{"formula": "silver bismuth fluoride AgBiF4", "sg": "P4/mmm", "xc": "r²SCAN+rVV10", "calculated minimum direct band gap [eV]": 2.40}